First-principles data

We ran RPBE//rev-vdW-DF2 on dissociation of adsorbed TiF3 into TiF2* and F* on Al-terminated Al3Ti(110) and found that its activation barrier from the adsorbed reactant is 0.58 eV.